amorphous InGaZnO4 of low density (4.75 g/cm³), O atom (bonded to 3 In and 1 Zn; 3.46 Å from the defect) at an O vacancy (charge 0; the missing O was bonded to 2 In and 1 Zn; nearest metals In at 1.8 Å, Zn at 2.2 Å, In at 2.5 Å, Ga at 3.3 Å and In at 3.6 Å) / r2SCAN meta-GGA (remark: not checked against measurements; a learned potential made the glass; includes a lasting rearrangement of the glass; with the core hole its sign may differ) / initial-state contribution to the O 1s binding energy shift from the average over O atoms in the defect-free film: 0.79 eV / ΔE_B(O 1s, initial state) with respect to the same site in the defect-free cell: -0.01 eV